amorphous InGaZnO4 with a low mass density of 5.53 g cm⁻³, In atom (neighbours O at 2.10, 2.13, 2.13, 2.14 and 2.18 Å; nearest metal Zn at 2.96 Å; 5.89 Å from the defect) at an O vacancy holding one H (charge 0; as H on metal; the missing O was bonded to 2 In and 1 Ga; nearest metals Ga at 1.7 Å, In at 2.6 Å, Ga at 2.9 Å, Zn at 3.2 Å and Ga at 3.5 Å) by LAK on r²SCAN geometries (remark: not checked against measurements; a learned potential made the glass; it may ionize in a larger cell; the isotropic part lacks core polarization; this form is never the stable one in HSE06) => isotropic ¹¹⁵In hyperfine coupling 202 MHz, principal ¹¹⁵In hyperfine value (smallest in size) 201 MHz, principal ¹¹⁵In hyperfine value (middle in size) 202 MHz, principal ¹¹⁵In hyperfine value (largest in size) 204 MHz